{"compound": "ferrocolumbite (iron(II) niobate)", "method": "r2SCAN+U", "nearest-neighbour bond length d(Nb–O) [Å]": 1.80, "nearest-neighbour bond length d(Fe–O) [Å]": 2.11}